First-principles data

HSE06 on r²SCAN geometries predicts that an O atom (neighbours Zn at 1.95 Å (which has 5 O), In at 2.10 Å (6 O), In at 2.10 Å (5 O); H at 2.25 Å; 2.25 Å from the defect) at an O vacancy holding one H (charge -1; as H on metal; the missing O was bonded to 3 In and 1 Zn; nearest metals Zn at 1.6 Å, In at 1.9 Å, In at 2.4 Å, In at 2.4 Å and Ga at 3.5 Å) in amorphous form of InGaZnO4 (remark: such values missed their lab check; a learned potential made the glass; metals trap two of the electrons, and in HSE06 such forms are almost never as stable as charge +1) has a ¹⁷O quadrupolar coupling constant C_Q of 4.32 MHz and a quadrupolar asymmetry of 0.39. transition-state theory on RPBE//r²SCAN+rVV10 gives the ligand transfer F* + AlCl(CH3)2 → CH3* + AlFCl(CH3), which hands CH3 to a top Si atom (originally bonded to 3 O and 1 F) on a-SiO2 with 4.1 F/nm² (periodic surface cell, 1.45 nm² in area) (remark: r2SCAN+rVV10 missed its lab check on barriers; a higher saddle may lie on the way; one patch of a glass that a learned potential made) a log10 of the rate per empty site in s⁻¹ for gas-phase reactant at 1 Torr crossing the barrier at 150 °C of -17.4, a log10 of the rate per empty site in s⁻¹ for gas-phase reactant at 1 Torr crossing the barrier at 250 °C of -14.2 and a log10 of the rate per empty site in s⁻¹ for gas-phase reactant at 1 Torr crossing the barrier at 350 °C of -12.1.